First-principles data

ordered Ge0.75Si0.25 in P-4m2, tetragonal | DFT-LDA | incompressibility: 80 GPa
LiFeP in P4/nmm, tetragonal, uniaxially strained by -1.5% along [001] | PET-MAD-S 1.6 (machine-learned potential) | lowest q = 0 optical phonon frequency ν_opt (minus sign if imaginary): 249.0 cm-1
WTiSi2 in R-3m | GGA-PBE | atomic volume: 16.0 Å^3/atom
ordered CdS0.25Se0.5Te0.25 in P3m1, trigonal | PET-MAD-S 1.6 (machine-learned potential) | Voigt–Reuss–Hill shear modulus: 15.39 GPa | isotropic Young's modulus in the Voigt–Reuss–Hill (VRH) scheme: 41.61 GPa | C11: 68.42 GPa | C12: 37.81 GPa | C13: 33.44 GPa | C33: 75.87 GPa
Nb2TaPdSi4 in Pm, monoclinic | GGA-PBEsol | atomic volume: 15.1 Å^3/atom
wurtzite SiGe in P63mc, -1.5% uniaxial strain along [1-100] | PET-MAD-S 1.6 (machine-learned potential) | lowest q = 0 optical phonon frequency ν_opt (minus sign if imaginary): 81.98 cm-1
TiSi2O6 in C2, monoclinic | HSEsol | calculated band gap: 6.07 eV
TiCo in Pm-3m | GGA-PBEsol | average Fermi velocity: 3.224 10⁵ m/s | relative total energy (P-6m2 phase taken as zero): -369.2 meV atom⁻¹
Cd4P2Se in P-6m2, hexagonal | DFT-LDA | ΔEf: -0.03 eV per atom
MnZn in Pm-3m | DFT-LDA | magnetic moment per atom: 1.32 μB/atom
Föppl-structure LiO | DFT-LDA (remark: doubtful) | mh* (harmonic average over directions): 2.662 m0
In2AlN2Sb in Pm, monoclinic | PET-OMat-S (machine-learned potential) | lowest q = 0 optical phonon frequency ν_opt (minus sign if imaginary): 25.42 cm-1